Calculated properties

HgZn3Se4 (Pmn21), electrons
functional: r2SCAN + spin-orbit coupling
Seebeck coefficient at 900 K (doping 1e+18 per cm³): -355 μV/K
Seebeck coefficient at 900 K (doping 1e+19 per cm³): -174 μV/K